Calculated properties

DFT (r2SCAN) gives the (100) surface of tetragonal Ga1 Hf1 V1 (P4/nmm) (t_film = 7.4 Å) a DOS within ~0.2 eV of EF of 1.042 states/eV per atom.
hybrid DFT (HSE06) predicts that the (100) surface of tetragonal B1 Co1 La1 N1 (P4/nmm) (t_film = 12.9 Å) has a DOS within ~0.2 eV of EF of 0.193 states/eV per atom.
r2SCAN+rVV10+SOC gives the (100) surface of tetragonal Hf1 Pt1 Ru1 Si2 (I-4m2) (t_film = 3.9 Å) (remark: doubtful) a DOS within ~0.2 eV of EF of 0.368 states/eV per atom.
BLYP gives cubic Ni1 Ru1 Sc1 Zn1 (F-43m) a DOS within ~0.2 eV of EF of 0.662 states/eV per atom and an average band velocity magnitude at EF of 3.991 10⁵ m/s.
DFT (r2SCAN) predicts that the (010) surface of monoclinic C1 Ga2 Mn2 Sc2 (C2/m) (t_film = 6.6 Å) has a DOS within ~0.2 eV of EF of 0.563 states/eV per atom, a spin polarization near the Fermi level of 5.82 % and a maximum site-projected spin moment of 3.266 Bohr magnetons.
rev-vdW-DF2 predicts that the (10-11) surface of trigonal Ba1 Ga2 Ge2 (P-3m1) (t_film = 10.0 Å) has a DOS within ~0.2 eV of EF of 0.136 states/eV per atom.
hybrid DFT (HSE06) predicts that the (110) surface of cubic Al2 Co1 Cu1 (Fm-3m) (t_film = 6.1 Å) has a DOS within ~0.2 eV of EF of 0.439 states/eV per atom.
DFT (PBEsol) gives the (100) surface of orthorhombic thallium nickelate (Pnma) (t_film = 8.0 Å) a DOS within ~0.2 eV of EF of 0.373 states/eV per atom, a spin polarization near the Fermi level of -6.43 % and a maximum site-projected spin moment of 0.511 Bohr magnetons.
HSE12s gives the (010) surface of orthorhombic Ca3 In3 Mg2 (Immm) (t_film = 7.4 Å) (remark: doubtful) a DOS within ~0.2 eV of EF of 0.686 states/eV per atom.
HSE12s gives the (101) surface of BaMg (P4/mmm) (12.1 Å film) a DOS within ~0.2 eV of EF of 0.906 states/eV per atom.
hybrid DFT (HSE06) gives the (001) surface of Ti3SiC (Pnma) (5.9 Å film) a DOS within ~0.2 eV of EF of 0.629 states/eV per atom.
optB88-vdW gives the (110) surface of tetragonal Mo1 Sb1 Ti2 (P4/mmm) (t_film = 9.6 Å) a DOS within ~0.2 eV of EF of 0.902 states/eV per atom.
DFT (r2SCAN) predicts that the (001) surface of orthorhombic Mo1 Ti1 (Pmmn) (t_film = 8.9 Å) has a DOS within ~0.2 eV of EF of 1.516 states/eV per atom.
vdW-DF3-opt1 predicts that tetragonal Os2 Si2 Y1 (I4/mmm) has a DOS within ~0.2 eV of EF of 0.576 states/eV per atom.
TM gives monoclinic C5 Ta2 Zr3 (C2/m) a DOS within ~0.2 eV of EF of 0.244 states/eV per atom.
optB86b-vdW gives rhombohedral Bi2 Hg1 Sn1 (R-3m) a DOS within ~0.2 eV of EF of 0.576 states/eV per atom and an average band velocity magnitude at EF of 10.09 10⁵ m/s.